triclinic Mo2ZrHfO10 in P-1 by r²SCAN → formation energy -2.72 eV/atom
tetragonal BiBaLi in P4/nmm by HISS → calculated band gap 0.77 eV